Relaxed structures from a DFT study of these cases:
- MoO2Cl2 adsorbed on a full inhibitor layer of butanethiol (bound by BuSH → C4H9S* + ½ H2; 5.9 per nm²) on bare Mo(110)
- the reaction [C4H9S]* + MoO2Cl2 → Cl* + [C4H9S]MoO2Cl at a full inhibitor layer of butanethiol (bound by BuSH → C4H9S* + ½ H2; 5.9 per nm²) on bare Mo(110)
- the reaction MoO2Cl2 → MoO2Cl2* (between the inhibitors) at a full inhibitor layer of butanethiol (bound by BuSH → C4H9S* + ½ H2; 5.9 per nm²) on bare Mo(110)
- the reaction MoO2Cl2 → MoO2Cl* + Cl* at a full inhibitor layer of butanethiol (bound by BuSH → C4H9S* + ½ H2; 5.9 per nm²) on bare Mo(110)
- MoO2Cl2 adsorbed on a full inhibitor layer of butanethiol (bound by BuSH → C4H9S* + ½ H2; 5.9 per nm²), less one molecule per cell, on bare Mo(110)
- the reaction MoO2Cl2 → MoOCl2* + O* at a full inhibitor layer of butanethiol (bound by BuSH → C4H9S* + ½ H2; 5.9 per nm²), less one molecule per cell, on bare Mo(110)
- the reaction MoO2Cl2 → MoO2Cl2* (between the inhibitors) at a full inhibitor layer of butanethiol (bound by BuSH → C4H9S* + ½ H2; 5.9 per nm²), less one molecule per cell, on bare Mo(110)
- the reaction [C4H9S]* + MoO2Cl2 → Cl* + [C4H9S]MoO2Cl* at a full inhibitor layer of butanethiol (bound by BuSH → C4H9S* + ½ H2; 5.9 per nm²), less one molecule per cell, on bare Mo(110)

They can include metastable forms and reference structures, such as a clean host or a free molecule. Learned potentials proposed many of the starting structures, and made any amorphous part.

A slab (C36Cl2H81Mo89O2S9), relaxed in r2SCAN+rVV10 with the first 44 atoms held:
219
Lattice="12.9631 0 0 -6.1003 11.8623 0 0 0 32.5" pbc="T T F"
Mo 6.482 0 6
Mo 9.15 0.539 6
Mo 11.819 1.078 6
Mo 1.525 1.618 6
Mo 4.194 2.157 6
Mo 6.863 2.696 6
Mo 9.532 3.235 6
Mo -0.762 3.774 6
Mo 1.906 4.314 6
Mo 4.575 4.853 6
Mo 7.244 5.392 6
Mo -3.05 5.931 6
Mo -0.381 6.47 6
Mo 2.288 7.01 6
Mo 4.957 7.549 6
Mo 7.625 8.088 6
Mo -2.669 8.627 6
Mo 0 9.166 6
Mo 2.669 9.706 6
Mo 5.338 10.245 6
Mo -4.957 10.784 6
Mo -2.288 11.323 6
Mo 0 0 8.223
Mo 2.669 0.539 8.223
Mo 5.338 1.078 8.223
Mo 8.007 1.618 8.223
Mo 10.676 2.157 8.223
Mo 0.381 2.696 8.223
Mo 3.05 3.235 8.223
Mo 5.719 3.774 8.223
Mo 8.388 4.314 8.223
Mo -1.906 4.853 8.223
Mo 0.763 5.392 8.223
Mo 3.431 5.931 8.223
Mo 6.1 6.47 8.223
Mo 8.769 7.01 8.223
Mo -1.525 7.549 8.223
Mo 1.144 8.088 8.223
Mo 3.813 8.627 8.223
Mo 6.482 9.166 8.223
Mo -3.813 9.706 8.223
Mo -1.144 10.245 8.223
Mo 1.525 10.784 8.223
Mo 4.194 11.323 8.223
Mo 9.14 0.536 10.446
Mo 11.804 1.083 10.403
Mo 1.56 1.607 10.422
Mo -0.751 3.773 10.429
Mo 1.899 4.344 10.419
Mo 9.89 5.928 10.416
Mo 4.969 7.552 10.444
Mo 7.571 8.092 10.414
Mo -2.652 8.613 10.422
Mo 2.671 9.717 10.436
Mo -4.929 10.791 10.419
Mo -2.279 11.343 10.445
Mo 6.483 0.019 10.467
Mo 4.181 2.148 10.469
Mo 6.85 2.702 10.486
Mo 9.526 3.249 10.505
Mo 4.589 4.863 10.483
Mo 7.234 5.356 10.458
Mo -0.413 6.471 10.478
Mo 2.29 7.011 10.484
Mo 0.014 9.146 10.493
Mo 5.343 10.226 10.45
Mo 0.063 0.017 12.503
Mo 0.427 2.669 12.541
Mo 8.735 6.997 12.471
Mo -3.793 9.675 12.531
Mo 10.677 2.067 12.649
Mo 3.072 3.174 12.59
Mo 5.664 3.793 12.632
Mo 0.841 5.362 12.646
Mo 3.376 5.93 12.649
Mo 3.757 8.65 12.647
Mo -1.178 10.187 12.565
Mo 8.001 1.688 12.687
Mo 8.436 4.307 12.742
Mo -1.79 4.75 12.685
Mo -1.651 7.437 12.74
Mo 1.046 8.087 12.708
Mo 6.559 9.228 12.662
Mo 1.612 10.824 12.711
Mo 4.307 11.349 12.674
Mo 2.674 0.493 12.764
Mo 5.385 0.956 12.765
Mo 6.088 6.464 12.756
O 7.009 0.439 14.034
S -1.007 3.196 14.381
S -3.124 6.108 14.363
S 5.333 8.129 14.375
S -0.715 8.813 14.441
S -4.943 10.832 14.36
S 3.78 1.873 14.484
Cl 2.274 9.206 14.545
Mo 9.157 0.439 14.628
S 6.327 5.024 14.661
S 2.105 5.176 14.696
O 4.617 11.264 14.657
S 8.599 2.753 14.964
H 4.437 5.948 15.895
H 0.546 6.574 15.883
H 8.158 6.589 15.933
H -3.548 7.838 15.911
H 5.469 9.878 15.879
C 9.234 6.766 15.992
H 2.012 2.079 16.055
C 1.582 6.294 16.091
H 2.186 7.2 16.08
C 5.471 8.807 16.081
C -5.238 11.285 16.145
H 1.277 0.425 16.215
H 6.952 1.501 16.187
C 3.087 2.234 16.166
H 6.503 3.203 16.156
C -1.27 3.575 16.156
H 10.646 3.871 16.193
C 5.22 5.238 16.152
C -1.131 8.832 16.236
H 6.639 11.371 16.218
C 7.33 2.517 16.304
H 3.216 3.31 16.274
H 4.755 4.266 16.312
H -0.641 4.447 16.345
H -2.121 9.294 16.261
H 6.461 8.478 16.398
H -1.217 7.796 16.561
H 0.072 10.578 16.655
H 11.348 1.577 16.873
H 3.481 8.999 16.85
Cl 2.828 11.578 17.008
H 0.047 2.134 17.074
C -1.001 2.449 17.13
C 4.412 8.5 17.12
H 7.959 9.36 17.104
C -0.154 9.604 17.1
H -3.558 10.346 17.104
H -2.039 6.118 17.173
C -3.131 6.16 17.24
H 4.214 7.433 17.216
H 0.8 9.072 17.158
C -4.647 10.387 17.21
H 3.473 0.411 17.25
C 3.694 1.48 17.326
H 4.785 1.571 17.299
H 9.497 5.126 17.344
H 6.353 6.678 17.288
H 1.2 4.595 17.371
H 6.957 5.046 17.388
C 1.717 5.562 17.415
C 6.037 5.635 17.371
H 8.943 2.121 17.646
H 2.771 5.324 17.59
C 8.009 2.684 17.653
H 8.269 3.733 17.829
H 5.082 10.143 18.294
H 0.108 6.561 18.436
H -3.19 7.989 18.355
C 4.897 9.076 18.449
H -1.57 10.512 18.43
H 6.775 1.182 18.529
C -1.328 2.915 18.549
C -3.535 6.958 18.472
H 8.336 7.009 18.523
C -0.751 9.788 18.498
H 2.068 2.025 18.635
C 3.164 2.045 18.646
H 10.601 3.272 18.572
C 1.18 6.38 18.585
H 1.654 7.367 18.579
C -5.011 10.926 18.593
H 6.871 11.067 18.641
H 1.522 0.06 18.698
H 3.427 3.106 18.704
H 4.937 4.4 18.733
C 5.306 5.429 18.696
H 4.421 6.068 18.74
H 5.858 8.619 18.717
C 7.15 2.173 18.801
H -0.705 3.783 18.797
H -1.208 8.845 18.825
H 6.274 2.817 18.928
H 0.88 11.052 19.178
H 11.212 0.947 19.336
H 2.973 9.434 19.331
C 0.255 10.237 19.548
C 11.812 1.824 19.594
C 3.901 8.921 19.584
H -0.108 1.506 19.663
H -1.891 6.341 19.747
H 7.916 9.072 19.722
H -3.483 9.883 19.743
C -2.985 6.369 19.763
H 3.67 7.872 19.787
H 0.919 9.414 19.818
C -4.563 10.051 19.755
H 3.409 0.263 19.865
C 3.691 1.318 19.876
H 4.78 1.362 19.921
H 7.084 5.075 19.886
H 9.628 5.344 19.907
C 1.415 5.708 19.931
C 6.184 5.695 19.911
H 8.749 1.358 19.996
H 0.944 4.722 19.97
H 6.5 6.74 19.952
C 7.93 2.074 20.103
H 2.483 5.564 20.114
H 8.366 3.039 20.383
H 4.284 9.36 20.508
H -0.246 10.57 20.461
H 11.5 2.167 20.583
H -3.293 6.954 20.632
H -4.818 10.516 20.71
H 3.297 1.758 20.794
H 5.653 5.475 20.839
H 1.014 6.304 20.754
H 7.298 1.744 20.931

A slab (C36Cl2H81Mo89O2S9), relaxed in r2SCAN+rVV10 with the first 44 atoms held:
219
Lattice="12.9631 0 0 -6.1003 11.8623 0 0 0 32.5" pbc="T T F"
Mo 6.482 0 6
Mo 9.15 0.539 6
Mo 11.819 1.078 6
Mo 1.525 1.618 6
Mo 4.194 2.157 6
Mo 6.863 2.696 6
Mo 9.532 3.235 6
Mo -0.762 3.774 6
Mo 1.906 4.314 6
Mo 4.575 4.853 6
Mo 7.244 5.392 6
Mo -3.05 5.931 6
Mo -0.381 6.47 6
Mo 2.288 7.01 6
Mo 4.957 7.549 6
Mo 7.625 8.088 6
Mo -2.669 8.627 6
Mo 0 9.166 6
Mo 2.669 9.706 6
Mo 5.338 10.245 6
Mo -4.957 10.784 6
Mo -2.288 11.323 6
Mo 0 0 8.223
Mo 2.669 0.539 8.223
Mo 5.338 1.078 8.223
Mo 8.007 1.618 8.223
Mo 10.676 2.157 8.223
Mo 0.381 2.696 8.223
Mo 3.05 3.235 8.223
Mo 5.719 3.774 8.223
Mo 8.388 4.314 8.223
Mo -1.906 4.853 8.223
Mo 0.763 5.392 8.223
Mo 3.431 5.931 8.223
Mo 6.1 6.47 8.223
Mo 8.769 7.01 8.223
Mo -1.525 7.549 8.223
Mo 1.144 8.088 8.223
Mo 3.813 8.627 8.223
Mo 6.482 9.166 8.223
Mo -3.813 9.706 8.223
Mo -1.144 10.245 8.223
Mo 1.525 10.784 8.223
Mo 4.194 11.323 8.223
Mo 11.802 1.094 10.41
Mo 1.549 1.591 10.439
Mo -0.777 3.777 10.437
Mo 1.911 4.346 10.433
Mo 7.241 5.371 10.449
Mo 9.894 5.951 10.414
Mo 7.58 8.084 10.441
Mo -2.654 8.612 10.438
Mo 0.001 9.159 10.445
Mo 2.643 9.715 10.426
Mo 5.361 10.228 10.45
Mo -4.932 10.791 10.43
Mo -2.293 11.349 10.431
Mo 6.466 0.029 10.465
Mo 9.148 0.552 10.509
Mo 4.176 2.152 10.472
Mo 6.847 2.697 10.462
Mo 9.519 3.236 10.495
Mo 4.599 4.868 10.477
Mo -0.4 6.473 10.464
Mo 2.295 6.991 10.457
Mo 4.956 7.558 10.461
Mo 0.453 2.682 12.477
Mo 8.81 6.982 12.534
Mo -3.789 9.673 12.525
Mo -1.115 10.219 12.536
Mo 4.266 11.28 12.532
Mo 3.122 3.187 12.616
Mo 5.696 3.775 12.621
Mo 8.459 4.285 12.631
Mo -1.829 4.863 12.584
Mo 1.098 8.031 12.564
Mo 6.556 9.193 12.639
Mo 12.915 0.089 12.667
Mo 5.377 0.959 12.741
Mo 7.94 1.688 12.677
Mo 0.823 5.316 12.705
Mo 3.382 5.96 12.653
Mo 6.135 6.434 12.747
Mo 3.707 8.63 12.686
Mo 1.572 10.759 12.736
Mo 2.621 0.506 12.767
Mo -1.553 7.553 12.765
Mo 10.662 2.112 12.955
O 11.38 0.444 14.049
O 3.159 10.225 13.978
S -0.763 3.564 14.334
S 5.319 8.036 14.376
S -0.289 8.975 14.406
S -4.866 10.848 14.386
Mo 9.257 0.392 14.534
S -2.956 6.365 14.501
S 3.589 1.896 14.6
S 6.549 4.888 14.618
S 6.864 0.597 14.741
S 2.188 5.401 14.724
Cl 9.156 2.827 15.021
H 0.554 6.776 15.809
H 4.725 5.774 15.934
H 8.187 6.991 15.883
H 1.646 2.292 15.974
C 1.605 6.582 16.033
C 9.26 7.126 16.03
H 2.152 7.522 15.954
H -3.473 8.191 15.979
H 5.797 9.66 16.017
H 6.012 2.408 16.068
H 2.847 3.545 16.126
C -1.036 3.956 16.118
H 4.863 4.031 16.122
H -2.017 4.425 16.11
C 5.43 4.963 16.109
C 5.626 8.588 16.104
H -1.806 9.698 16.063
C -5.297 11.4 16.115
H 6.574 11.468 16.121
H 1.192 0.55 16.156
C 2.707 2.465 16.16
C -0.906 9.082 16.155
C 6.304 1.395 16.338
H -0.292 4.714 16.359
H -1.197 8.072 16.447
H 6.554 8.09 16.39
H 5.405 0.822 16.566
H 11.412 1.924 16.626
H 3.658 8.96 16.838
H 0.462 10.626 16.763
Cl 3.906 11.601 16.813
C -1.009 2.77 17.055
H 4.198 7.294 17.08
C 4.517 8.337 17.099
C 0.076 9.678 17.141
H 0.018 2.435 17.218
H 0.942 9.022 17.247
H 7.853 9.534 17.184
H -3.662 10.523 17.214
H 8.126 2.03 17.283
H 1.38 4.874 17.309
H 6.806 6.078 17.327
H -2.132 6.386 17.306
C -3.225 6.47 17.308
C -4.758 10.565 17.255
H 6.997 4.343 17.441
C 6.244 5.139 17.378
H 9.356 5.444 17.355
C 1.762 5.898 17.382
H 3.104 0.81 17.509
C 7.29 1.354 17.482
C 3.212 1.901 17.471
H 7.74 0.365 17.561
H 4.278 2.105 17.56
H 2.825 5.788 17.62
H 10.252 3.367 18.206
H -0.01 6.726 18.274
C 11.312 3.156 18.389
H 5.414 9.729 18.444
H -1.331 10.707 18.397
C 1.05 6.599 18.532
C -3.658 7.243 18.547
H -3.285 8.269 18.472
C 5.019 8.712 18.491
C -0.609 9.885 18.495
H 1.446 2.394 18.628
H 2.674 3.627 18.624
C 5.388 5.137 18.644
H 4.669 5.958 18.598
H 8.213 7.325 18.563
C -5.21 11.175 18.582
H 6.664 11.28 18.569
H 1.277 0.331 18.65
C 2.527 2.546 18.677
H 4.792 4.219 18.674
H 1.457 7.604 18.653
H -1.2 8.995 18.741
C 6.662 1.713 18.825
H 6.133 2.666 18.752
H -1.213 4.095 18.751
H 5.858 8.058 18.76
H 5.905 0.967 19.088
H 10.99 1.143 19.103
H 3.132 9.342 19.311
H 1.104 10.913 19.343
C 11.44 2.074 19.453
C 3.943 8.655 19.562
C 0.36 10.171 19.635
H -0.474 1.874 19.689
H 8.429 2.602 19.703
H 3.521 7.652 19.659
H 0.727 4.843 19.77
C 1.173 5.838 19.845
C -3.164 6.603 19.835
H 7.749 9.383 19.807
H -3.687 10.266 19.838
C -4.775 10.383 19.806
C 7.716 1.803 19.921
C 6.208 5.265 19.92
H 9.426 5.58 19.934
H 6.744 6.216 19.95
H -2.071 6.555 19.851
H 0.897 9.267 19.926
H 8.292 0.877 19.993
C 3.063 2.03 20.006
H 6.949 4.467 19.997
H 2.979 0.942 20.075
H 4.119 2.284 20.129
H 2.222 5.704 20.125
H 10.943 2.369 20.379
H 4.338 8.945 20.538
H -0.161 10.545 20.519
H 0.677 6.367 20.662
H -3.487 7.165 20.714
H -5.083 10.885 20.726
H 2.515 2.461 20.847
H 5.571 5.217 20.807
H 7.27 2.004 20.898

A slab (C36H81Mo88S9), relaxed in r2SCAN+rVV10 with the first 44 atoms held:
214
Lattice="12.9631 0 0 -6.1003 11.8623 0 0 0 27.5" pbc="T T F"
Mo 6.482 0 6
Mo 9.15 0.539 6
Mo 11.819 1.078 6
Mo 1.525 1.618 6
Mo 4.194 2.157 6
Mo 6.863 2.696 6
Mo 9.532 3.235 6
Mo -0.762 3.774 6
Mo 1.906 4.314 6
Mo 4.575 4.853 6
Mo 7.244 5.392 6
Mo -3.05 5.931 6
Mo -0.381 6.47 6
Mo 2.288 7.01 6
Mo 4.957 7.549 6
Mo 7.625 8.088 6
Mo -2.669 8.627 6
Mo 0 9.166 6
Mo 2.669 9.706 6
Mo 5.338 10.245 6
Mo -4.957 10.784 6
Mo -2.288 11.323 6
Mo 0 0 8.223
Mo 2.669 0.539 8.223
Mo 5.338 1.078 8.223
Mo 8.007 1.618 8.223
Mo 10.676 2.157 8.223
Mo 0.381 2.696 8.223
Mo 3.05 3.235 8.223
Mo 5.719 3.774 8.223
Mo 8.388 4.314 8.223
Mo -1.906 4.853 8.223
Mo 0.763 5.392 8.223
Mo 3.431 5.931 8.223
Mo 6.1 6.47 8.223
Mo 8.769 7.01 8.223
Mo -1.525 7.549 8.223
Mo 1.144 8.088 8.223
Mo 3.813 8.627 8.223
Mo 6.482 9.166 8.223
Mo -3.813 9.706 8.223
Mo -1.144 10.245 8.223
Mo 1.525 10.784 8.223
Mo 4.194 11.323 8.223
Mo 9.149 0.546 10.441
Mo 4.193 2.155 10.443
Mo 6.838 2.737 10.42
Mo -0.753 3.749 10.437
Mo 1.903 4.342 10.445
Mo -0.398 6.458 10.442
Mo 4.964 7.549 10.441
Mo 7.621 8.102 10.439
Mo -2.646 8.605 10.423
Mo 2.659 9.736 10.398
Mo 0.394 11.839 10.443
Mo 11.809 1.091 10.462
Mo 1.531 1.611 10.501
Mo 9.538 3.237 10.456
Mo 4.521 4.848 10.482
Mo 7.24 5.385 10.462
Mo 9.912 5.916 10.458
Mo 2.274 7.028 10.472
Mo 0.01 9.179 10.482
Mo 5.37 10.244 10.478
Mo -4.958 10.76 10.453
Mo -2.291 11.316 10.455
Mo 5.336 1.124 12.543
Mo 7.978 1.62 12.526
Mo 1.149 8.098 12.545
Mo 4.165 11.253 12.55
Mo 2.66 0.479 12.631
Mo 0.413 2.721 12.578
Mo -1.915 4.823 12.605
Mo 0.736 5.388 12.616
Mo 6.101 6.456 12.556
Mo 8.784 7.002 12.569
Mo -1.502 7.558 12.64
Mo 3.771 8.641 12.562
Mo -3.78 9.684 12.589
Mo 10.66 2.127 12.714
Mo 5.768 3.786 12.666
Mo 8.371 4.334 12.699
Mo 3.443 5.975 12.697
Mo -1.147 10.173 12.665
Mo 3.083 3.26 12.794
Mo 6.427 9.095 12.776
Mo 1.492 10.823 12.772
Mo -6.097 11.856 12.789
S 9.134 0.612 14.348
S 3.918 1.628 14.418
S -2.719 6.236 14.382
S -5.181 10.299 14.391
S -0.59 1.66 14.479
S 2.214 4.78 14.491
S 4.969 7.827 14.456
S 7.068 3.799 14.725
S 0.07 10.453 14.794
H 1.375 8.468 15.27
H -0.358 8.136 15.391
C 0.423 8.853 15.663
H 7.651 5.921 15.762
H 4.935 9.787 15.825
H 5.725 1.52 15.925
H 4.119 4.917 15.894
H 1.276 1.648 15.958
C 6.937 5.131 16.01
H 5.941 5.574 15.96
H 3.478 8.825 16.046
C 4.571 8.776 16.026
C 9.011 1.295 16.068
C 4.666 1.707 16.114
H 8.054 1.82 16.06
C 0.258 2.028 16.081
H 9.801 2.049 16.117
H 0.309 3.116 16.141
H 10.755 4.086 16.072
C 3.077 5.181 16.088
C -2.485 6.189 16.245
H 3.006 6.265 16.194
C -5.084 10.374 16.221
H 4.556 2.743 16.44
H -0.74 4.958 16.449
H -3.185 9.399 16.414
H -1.933 7.092 16.512
H 8.404 8.311 16.518
H -4.694 11.367 16.452
H 6.855 10.299 16.591
C -1.809 4.904 16.685
H 9.471 6.263 16.658
H -1.995 11.583 16.703
C -4.2 9.302 16.819
H 2.229 11.386 17.031
H 12.361 0.354 17.12
C 4.124 0.729 17.132
H 2.516 3.375 17.107
C 9.085 0.296 17.195
H 6.212 8.053 17.217
C 0.502 9.047 17.168
H 3.956 11.653 17.21
C -0.459 1.426 17.272
H 11.5 1.852 17.342
H 8.196 4.004 17.331
C 2.531 4.453 17.299
C 5.126 8.176 17.296
H 3.096 0.992 17.408
C 7.207 4.476 17.355
H 4.718 7.169 17.428
H 1.152 9.897 17.396
H 6.498 3.649 17.494
H 1.492 4.751 17.477
H 2.042 7.601 17.528
H 0.423 6.946 17.609
H -0.49 9.319 17.551
C 1.028 7.813 17.89
H 6.019 0.406 18.063
C -2.033 4.586 18.168
H 11.145 3.529 18.34
H 4.418 4.482 18.319
C -4.198 9.445 18.339
C 5.027 0.758 18.366
H 9.866 4.713 18.392
H 7.854 6.217 18.445
H 5.28 9.999 18.428
C 8.831 0.998 18.53
H 1.306 1.259 18.487
H 7.895 1.563 18.459
C 3.375 4.738 18.539
C 7.113 5.416 18.549
H 6.14 5.913 18.546
C 4.776 9.028 18.513
H 3.703 9.252 18.491
C 0.291 1.663 18.578
H -3.924 10.475 18.592
H 9.613 1.747 18.698
H 5.156 1.799 18.689
H 0.41 2.74 18.737
H 3.363 5.815 18.742
H -2.235 8.596 18.671
H 7.745 9.305 18.713
H -3.544 7.444 18.874
H -0.144 5.23 19.014
H -1.383 6.479 19.023
C -3.255 8.482 19.044
C -1.213 5.41 19.148
H -1.653 10.731 19.257
C 1.057 7.974 19.404
C -1.576 11.785 19.533
H 2.952 2.897 19.604
H 1.857 11.177 19.575
C 8.761 0.043 19.713
H 1.729 8.786 19.698
H 6.371 11.814 19.655
C -0.397 1.034 19.781
C 2.917 3.976 19.775
H 0.064 8.211 19.797
C 5.133 8.372 19.84
H 3.595 11.351 19.83
H 3.535 0.254 19.863
H 11.561 1.439 19.919
H 8.272 4.184 19.916
C 7.303 4.69 19.874
H 1.4 7.063 19.902
H 6.2 8.143 19.897
H 6.532 3.925 20.006
H 1.889 4.234 20.042
H 4.59 7.433 19.97
H -3.237 8.652 20.123
H -1.464 5.154 20.181
H -0.9 11.855 20.387
H 8.57 0.577 20.646
H 3.551 4.2 20.635
H 0.164 1.215 20.701
H 7.244 5.374 20.723
H 4.883 9.019 20.684

A slab (C36Cl2H81Mo89O2S9), relaxed in r2SCAN+rVV10 with the first 44 atoms held:
219
Lattice="12.9631 0 0 -6.1003 11.8623 0 0 0 32.5" pbc="T T F"
Mo 6.482 0 6
Mo 9.15 0.539 6
Mo 11.819 1.078 6
Mo 1.525 1.618 6
Mo 4.194 2.157 6
Mo 6.863 2.696 6
Mo 9.532 3.235 6
Mo -0.762 3.774 6
Mo 1.906 4.314 6
Mo 4.575 4.853 6
Mo 7.244 5.392 6
Mo -3.05 5.931 6
Mo -0.381 6.47 6
Mo 2.288 7.01 6
Mo 4.957 7.549 6
Mo 7.625 8.088 6
Mo -2.669 8.627 6
Mo 0 9.166 6
Mo 2.669 9.706 6
Mo 5.338 10.245 6
Mo -4.957 10.784 6
Mo -2.288 11.323 6
Mo 0 0 8.223
Mo 2.669 0.539 8.223
Mo 5.338 1.078 8.223
Mo 8.007 1.618 8.223
Mo 10.676 2.157 8.223
Mo 0.381 2.696 8.223
Mo 3.05 3.235 8.223
Mo 5.719 3.774 8.223
Mo 8.388 4.314 8.223
Mo -1.906 4.853 8.223
Mo 0.763 5.392 8.223
Mo 3.431 5.931 8.223
Mo 6.1 6.47 8.223
Mo 8.769 7.01 8.223
Mo -1.525 7.549 8.223
Mo 1.144 8.088 8.223
Mo 3.813 8.627 8.223
Mo 6.482 9.166 8.223
Mo -3.813 9.706 8.223
Mo -1.144 10.245 8.223
Mo 1.525 10.784 8.223
Mo 4.194 11.323 8.223
Mo -2.683 8.654 10.344
Mo 9.139 0.531 10.438
Mo 11.8 1.109 10.42
Mo 6.845 2.725 10.411
Mo 4.538 4.86 10.414
Mo 7.253 5.387 10.448
Mo 9.878 5.902 10.435
Mo -0.387 6.452 10.401
Mo 4.981 7.554 10.444
Mo 7.621 8.091 10.443
Mo 5.359 10.2 10.442
Mo -4.956 10.797 10.441
Mo 6.479 0.011 10.52
Mo 1.556 1.63 10.494
Mo 4.174 2.147 10.479
Mo 9.514 3.229 10.471
Mo -0.766 3.762 10.504
Mo 1.904 4.33 10.456
Mo 2.292 7.028 10.464
Mo 0.039 9.202 10.516
Mo 2.651 9.696 10.473
Mo -2.263 11.355 10.482
Mo -1.603 7.58 12.43
Mo 5.774 3.788 12.506
Mo 3.482 5.942 12.546
Mo -3.757 9.66 12.507
Mo 4.291 11.256 12.49
Mo 8.08 1.666 12.565
Mo 0.375 2.642 12.638
Mo -1.947 4.771 12.636
Mo 6.114 6.475 12.585
Mo 8.808 6.972 12.602
Mo -6.072 11.859 12.563
Mo 2.63 0.509 12.738
Mo 5.401 1.063 12.705
Mo 10.708 2.041 12.75
Mo 1.098 7.999 12.732
Mo 3.846 8.592 12.745
Mo -1.128 10.219 12.689
Mo 3.056 3.198 12.779
Mo 8.372 4.316 12.832
Mo 0.778 5.461 12.753
Mo 6.53 9.19 12.758
Mo 1.636 10.869 12.885
O -0.567 8.492 13.934
O -0.584 4.854 14.157
S 9.209 0.448 14.323
S -4.999 10.632 14.315
S 6.844 3.051 14.493
S 2.432 4.976 14.452
S 5.417 7.889 14.51
S -0.158 11.406 14.537
Mo -1.26 6.618 14.579
S 3.447 1.735 14.719
S -0.738 1.884 14.721
S 9.409 5.731 14.672
Cl 2.241 9.01 14.66
H 4.902 3.4 15.809
H 3.093 6.808 15.829
H -1.532 9.882 15.782
H -1.74 3.694 15.972
C 5.942 3.652 16.021
H 6.04 4.738 16.013
C -1.036 10.813 16.047
C 8.892 0.855 16.092
H 7.809 0.964 16.137
H 1.445 2.014 16.1
C 2.825 5.781 16.077
C -5.266 11.028 16.092
H 1.285 0.147 16.199
H 9.344 1.842 16.22
C -0.878 3.059 16.16
H 0.008 3.691 16.151
H 7.603 5.673 16.247
H 6.616 11.173 16.164
H -1.781 11.593 16.208
C 2.506 2.198 16.263
H 2.639 3.275 16.341
C 5.193 8.497 16.273
H 4.129 8.732 16.336
H 5.742 9.434 16.328
C 8.661 5.897 16.354
H 3.712 5.263 16.451
H 0.761 6.1 16.598
H 8.792 6.95 16.61
Cl -1.497 7.586 16.774
H 2.838 10.739 16.932
H 9.236 3.95 17.009
H 7.857 9.056 16.965
H 4.381 11.583 17.001
C 1.681 5.731 17.065
H 0.503 9.752 17.089
H -3.644 10.01 17.08
C -4.736 10.072 17.134
C 3.298 11.717 17.108
H 5.124 6.561 17.209
C -0.126 10.635 17.244
H 6.214 1.935 17.267
C 6.419 3.012 17.305
C 9.374 4.986 17.331
H -2.52 5.198 17.261
H 0.541 11.495 17.336
H 7.501 3.111 17.408
H 1.489 4.697 17.364
H 6.671 7.364 17.372
C 5.592 7.535 17.376
H 2.877 0.445 17.478
H -0.255 1.5 17.515
C 3.056 1.523 17.507
H 4.144 1.637 17.532
H 10.994 1.787 17.502
C -1.007 2.297 17.468
H 2.017 7.628 18.001
C 1.99 6.572 18.3
H -1.697 9.715 18.374
C 9.062 0.337 18.521
H 4.662 3.498 18.455
C 5.747 3.615 18.533
H 5.927 4.693 18.54
C -0.928 10.475 18.535
C -5.183 10.59 18.504
H 6.687 10.67 18.505
H 7.976 0.39 18.633
H 9.415 1.366 18.648
H -1.586 4.012 18.643
H -4.826 11.616 18.622
H 1.361 1.976 18.733
C -0.861 3.197 18.692
H 0.118 3.679 18.66
H 2.994 6.322 18.659
C 5.166 8.079 18.74
H 4.094 8.291 18.719
C 2.444 2.097 18.782
H 2.617 3.18 18.814
H 7.844 5.235 18.832
C 8.934 5.16 18.786
H -1.448 11.412 18.755
H -3.56 7.278 18.883
H 5.655 9.039 18.911
H -0.026 6.599 19.085
H 9.199 4.256 19.345
C 0.987 6.378 19.428
C 9.564 6.369 19.462
H 0.456 9.133 19.507
H 3.184 10.289 19.517
H 4.64 11.287 19.542
H -2.318 6.243 19.551
H 7.852 8.737 19.628
C 3.55 11.314 19.609
H -3.628 9.68 19.71
C -4.718 9.753 19.683
C -0.062 10.071 19.719
H 6.117 1.909 19.819
C 6.252 2.994 19.828
H 1.005 5.348 19.794
H 4.902 6.213 19.826
H 6.535 6.869 19.919
C 5.476 7.14 19.898
H 0.694 10.828 19.942
C -1.024 2.451 20.01
H 7.318 3.186 19.961
H 2.754 0.383 20.081
C 2.961 1.455 20.063
H -0.346 1.594 20.071
H 10.923 2.066 20.127
H 4.038 1.581 20.165
H 1.211 7.031 20.274
H 9.155 6.524 20.464
H -0.661 9.925 20.621
H -5.05 10.187 20.629
H 3.286 11.675 20.605
H 5.728 3.391 20.7
H 2.488 1.899 20.942
H -0.817 3.101 20.864
H 5.234 7.605 20.856
